First-principles data

Within MACE-MPA-0 (machine-learned potential), rhombohedral KLiNb₂O₆ in R3, no. 146 is found to have an enthalpy of formation of -2.60 eV per atom.

monoclinic Al₃AsPSb in Cm, no. 8 was studied in PET-OMat-S (machine-learned potential), where its enthalpy of formation equals -0.36 eV per atom.

Within PBE, hexagonal MoReSe₄ in P6̄m2, no. 187 (remark: doubtful: it includes the strain energy of another functional's geometry) is found to have an enthalpy of formation of -0.36 eV per atom.

Within PBE+D3(BJ), rhombohedral AgAsFN in R3m, no. 160 is found to have an enthalpy of formation of -0.16 eV per atom.

Zn2PdAl in F-43m was studied in r2SCAN, where its enthalpy of formation equals -0.35 eV per atom.

rhombohedral AgAlOSe in R3m, no. 160 was studied in SevenNet-0 (machine-learned potential), where its enthalpy of formation equals -1.10 eV per atom.

spinel CdGa2O4 in Fd-3m was studied in PBEsol, where its enthalpy of formation equals -1.74 eV per atom. Experimentally, CdGa2O4 (Fd-3m) has a formation enthalpy of -324.1 kcal/mol (298 K).

cubic AgF₆MnNa₂ in Fm3̄m, no. 225 was studied in PBEsol, where its enthalpy of formation equals -2.15 eV per atom.

Within MACE-MPA-0 (machine-learned potential), orthorhombic Fe₃MnNi₅Pt₃ in Pmmm, no. 47 is found to have an enthalpy of formation of -0.18 eV per atom.

hexagonal AsCdClMg in P6̄m2, no. 187 was studied in PBE+D3(BJ), where its enthalpy of formation equals -0.66 eV per atom.

Within PBE, tetragonal Ba₂F₃Hf₂N₃ in P4̄m2, no. 115 is found to have an enthalpy of formation of -2.29 eV per atom.

cubic PdSnY in F4̄3m, no. 216 was studied in r2SCAN+rVV10, where its enthalpy of formation equals -0.94 eV per atom.

rhombohedral Au₄BiIn in R3, no. 146 was studied in PET-OMAD-S (machine-learned potential), where its enthalpy of formation equals -0.05 eV per atom.

Within PBE, trigonal Au₂CuIn₃Sn₆ in P3̄m1, no. 164 is found to have an enthalpy of formation of -0.04 eV per atom.

Within PBEsol, hexagonal Nb₅P₆ in P6₃/mcm, no. 193 is found to have an enthalpy of formation of -0.74 eV per atom.

Within PBE, orthorhombic Al₂CoSrZn₂ in Pmma, no. 51 is found to have an enthalpy of formation of -0.25 eV per atom.